| formula | symmetry | functional | result |
|---|---|---|---|
| orthorhombic SmCuO3 | Pnma | r2SCAN+U with independent particles and r2SCAN+U's gap | variation of the optical absorption onset with polarisation 0.13 eV; ε_∞ (IPA) 9.64; linear absorption coefficient at a wavelength of 589 nm 26.26 per μm; maximum theoretical power conversion efficiency (PCE) of a solar absorber layer 50 nm thick 7.4 % |
| orthorhombic NaN | Pnma | r2SCAN meta-GGA | bulk modulus 43 GPa |